Calculated properties

At the r²SCAN+rVV10 level, trigonal Nb3TeCl7 (space group P-3m1) shows a conduction-band density-of-states effective mass of 10 m₀, an effective density of states in the conduction band at 300 K of 8e+20 cm^-3, a splitting between the lowest and second-lowest conduction bands of 0.00 eV, a hole mass of 4.4 m₀, a hole DOS effective mass of 6.3 m₀ and an effective valence band density of states (300 K) of 4e+20 cm^-3.
According to r²SCAN+rVV10, orthorhombic Cl (space group Cmce) has a conduction-band density-of-states effective mass of 4.1 m₀, an effective density of states in the conduction band at 300 K of 2.1e+20 cm^-3, a splitting between the lowest and second-lowest conduction bands of 0.56 eV, a hole mass of 3.4 m₀, a hole DOS effective mass of 5.0 m₀ and an effective valence band density of states (300 K) of 2.8e+20 cm^-3.
According to r²SCAN+rVV10, rhombohedral NpI2F (space group R3m) has a conduction-band density-of-states effective mass of 3.6 m₀, an effective density of states in the conduction band at 300 K of 1.7e+20 cm^-3, a separation between the lowest conduction band and the next one of the same spin of 0.24 eV, a hole mass of 22 m₀, a hole DOS effective mass of 15 m₀ and an effective valence band density of states (300 K) of 1.4e+21 cm^-3.
According to r²SCAN, monoclinic LaAg2BiS4 (space group P2/m) has a conduction-band density-of-states effective mass of 0.43 m₀, an effective density of states in the conduction band at 300 K of 7e+18 cm^-3, a splitting between the lowest and second-lowest conduction bands of 1.38 eV, a hole mass of 0.35 m₀, a hole DOS effective mass of 0.72 m₀ and an effective valence band density of states (300 K) of 1.5e+19 cm^-3.
At the r²SCAN level, orthorhombic CaLa3VO8 (space group Cmcm) shows a conduction-band density-of-states effective mass of 6.8 m₀, an effective density of states in the conduction band at 300 K of 4.4e+20 cm^-3, a splitting between the lowest and second-lowest conduction bands of 0.00 eV, a hole mass of 2.5 m₀, a hole DOS effective mass of 6.4 m₀ and an effective valence band density of states (300 K) of 4e+20 cm^-3.
According to r²SCAN, ThMo6S8 (space group R-3) has a conduction-band density-of-states effective mass of 2.3 m₀, an effective density of states in the conduction band at 300 K of 8.8e+19 cm^-3, a splitting between the lowest and second-lowest conduction bands of 0.00 eV, a hole mass of 1.7 m₀, a hole DOS effective mass of 5.9 m₀ and an effective valence band density of states (300 K) of 3.6e+20 cm^-3.
According to r²SCAN, monoclinic Ba2CaMoO6 (space group C2/m) has a conduction-band density-of-states effective mass of 1.9 m₀, an effective density of states in the conduction band at 300 K of 6.5e+19 cm^-3, a splitting between the lowest and second-lowest conduction bands of 0.77 eV, a hole mass of 3.2 m₀, a hole DOS effective mass of 11 m₀ and an effective valence band density of states (300 K) of 9.4e+20 cm^-3.
At the r²SCAN level, monoclinic CuP2TeO8 (space group P2_1/m) shows a conduction-band density-of-states effective mass of 9.1 m₀, an effective density of states in the conduction band at 300 K of 6.9e+20 cm^-3, a separation between the lowest conduction band and the next one of the same spin of 0.06 eV, a hole mass of 4.2 m₀, a hole DOS effective mass of 6.3 m₀ and an effective valence band density of states (300 K) of 4e+20 cm^-3.
According to r²SCAN+rVV10, monoclinic C2H8AuBrN4S2 (space group C2/c) has a conduction-band density-of-states effective mass of 2.9 m₀, an effective density of states in the conduction band at 300 K of 1.3e+20 cm^-3, a splitting between the lowest and second-lowest conduction bands of 0.16 eV, a hole mass of 0.82 m₀, a hole DOS effective mass of 3.1 m₀ and an effective valence band density of states (300 K) of 1.4e+20 cm^-3.
According to r²SCAN+rVV10, orthorhombic Ba5Al2S8 (space group Cmce) has a conduction-band density-of-states effective mass of 0.95 m₀, an effective density of states in the conduction band at 300 K of 2.3e+19 cm^-3, a splitting between the lowest and second-lowest conduction bands of 0.18 eV, a hole mass of 2.2 m₀, a hole DOS effective mass of 3.2 m₀ and an effective valence band density of states (300 K) of 1.4e+20 cm^-3.
At the r²SCAN level, CaY2Si3O10 (space group P-1) shows a conduction-band density-of-states effective mass of 0.53 m₀, an effective density of states in the conduction band at 300 K of 9.8e+18 cm^-3, a splitting between the lowest and second-lowest conduction bands of 0.40 eV, a hole mass of 7.7 m₀, a hole DOS effective mass of 11 m₀ and an effective valence band density of states (300 K) of 9.5e+20 cm^-3.
At the r²SCAN level, monoclinic Cs3RbV2O7 (space group C2/m) shows a conduction-band density-of-states effective mass of 9.7 m₀, an effective density of states in the conduction band at 300 K of 7.6e+20 cm^-3, a splitting between the lowest and second-lowest conduction bands of 0.00 eV, a hole mass of 13 m₀, a hole DOS effective mass of 14 m₀ and an effective valence band density of states (300 K) of 1.3e+21 cm^-3.
At the r²SCAN+U level, triclinic CrTiF6 (space group P-1) shows a conduction-band density-of-states effective mass of 5.8 m₀, an effective density of states in the conduction band at 300 K of 3.5e+20 cm^-3, a separation between the lowest conduction band and the next one of the same spin of 0.20 eV, a hole mass of 9.1 m₀, a hole DOS effective mass of 9.4 m₀ and an effective valence band density of states (300 K) of 7.3e+20 cm^-3.
According to r²SCAN+rVV10, monoclinic K2CdSeS (space group P2_1/m) has a conduction-band density-of-states effective mass of 0.29 m₀, an effective density of states in the conduction band at 300 K of 4e+18 cm^-3, a splitting between the lowest and second-lowest conduction bands of 0.69 eV, a hole mass of 2.2 m₀, a hole DOS effective mass of 3.8 m₀ and an effective valence band density of states (300 K) of 1.8e+20 cm^-3.
According to r²SCAN+U+rVV10, monoclinic (NH4)3Fe(PO3F)2F2 (space group P2_1/m) has a conduction-band density-of-states effective mass of 25 m₀, an effective density of states in the conduction band at 300 K of 3.2e+21 cm^-3, a separation between the lowest conduction band and the next one of the same spin of 0.00 eV, a hole mass of 4.3 m₀, a hole DOS effective mass of 10 m₀ and an effective valence band density of states (300 K) of 8.1e+20 cm^-3.
According to r²SCAN, BaSnV2O8 (space group C2/m) has a conduction-band density-of-states effective mass of 7.4 m₀, an effective density of states in the conduction band at 300 K of 5e+20 cm^-3, a splitting between the lowest and second-lowest conduction bands of 0.37 eV, a hole mass of 2.7 m₀, a hole DOS effective mass of 3.6 m₀ and an effective valence band density of states (300 K) of 1.7e+20 cm^-3.